Simulation summary

Q: What does r2SCAN give for Ga-site-doped GaAs (F-43m) with 6.9×10²⁰ Hg atoms per cm³ (3.12% of that sublattice) (periodic impurity array (q = 0), undoped r2SCAN latt. params., site sym. -43m) (remark: not checked against measurements)?
A: The mean NN distance d<sub>NN</sub> of Hg is 2.581 Å, the magnitude of the Hg off-centring from the lattice site is 0.00 Å and the average distance from the original host atom to its nearest neighbors before substitution is 2.454 Å.